First-principles data

Within PBEsol+D3(BJ), In2Ga2PAs3 (P3m1) is found to have a computed HOMO-LUMO gap of 0.000 eV.

monoclinic Cu5Si10Ge2P13 (Cm, no. 8) (large pair separation) was studied in LDA (remark: doubtful: it includes the strain energy of another functional's geometry), where its binding energy E_b of the defect pair (negative for attraction) equals -0.308 eV.

Within r2SCAN+rVV10, the tetragonal VW3Cr4(110) surface (P4/mmm, no. 123) (4.2-Å-thick slab) is found to have an E_vac − E_F of 4.80 eV.

tetragonal YHf4Co5 (P4/mmm, no. 123) was studied in GGA-PBEsol, where its bulk modulus B_0 equals 150 GPa.

Substitutional Ti on the vanadium site (site 2 of 2) in triclinic Ta2WV3C6 (P-1, no. 2) (1 out of 6) was studied in GGA-PBEsol, where its ΔE_sub equals -1.16 eV.

Within v2-sregTM, a (10-11) film of IrPd2Sn4 (about 11 Å thick (on the ordered crystal's own axes), with Ga for the outermost Sn) is found to have a density of states N(E) averaged over approximately E_F ± 0.2 eV of 0.379 states/eV per atom.

Within r2SCAN+rVV10, a neutral Ni-site vacancy (site 2 of 3) in hexagonal TiNi7 (P-6m2, no. 187) (supercell of 24 atoms, under nickel-rich conditions) (remark: doubtful: it includes the strain energy of another functional's geometry) is found to have a defect formation energy of 1.58 eV.

Within SevenNet-0 (machine-learned potential), the hexagonal V5Cr(10-10) surface (P6_3/mmc, no. 194) (8.5-Å-thick slab) is found to have a specific surface energy of 2.53 J m⁻².